Calculated properties

Formula; System; Method; Remark; Vibrational zero-point energy of the vapour relative to the solid [kJ/mol]
solid Sr(C14H23)2(thf) (C14H23 has SMILES CC(C)c1cc(C(C)C)c(C(C)C)[cH-]1); molecular crystal, space group C2/c, Z = 2 in the primitive cell; rev-vdW-DF2; this method missed its lab check on differences between like compounds; -5.8
solid Os(C5H4Br)(C5H5) (C5H4Br has SMILES Brc1ccc[cH-]1); molecular crystal, space group P21/m, Z = 2 in the primitive cell, hypothetical structure based on the Ru analogue; rev-vdW-DF2; this method missed its lab check on differences between like compounds; -2.7
solid Bi(C3HF6O)3(py)2 (C3HF6O has SMILES [O-]C(C(F)(F)F)C(F)(F)F); P32 molecular crystal, primitive cell of 3 formula units; rev-vdW-DF2; this method missed its lab check on differences between like compounds; -4.5
solid C9H27B3N6 (SMILES CN(C)B1N(C)B(N(C)C)N(C)B(N(C)C)N1C); molecular crystal, space group P1̄, Z = 2 in the primitive cell; rev-vdW-DF2; this method missed its lab check on differences between like compounds; -4.4